| Formula | Symmetry | Theory | Remark | Energy relative to the composition-weighted average of SrInN and BaInN in their P4/nmm forms [meV/atom] |
|---|---|---|---|---|
| ordered Ba0.75Sr0.25InN | I4mm, No. 107 | AM05 | doubtful: it includes the strain energy of another functional's geometry | 11.65 |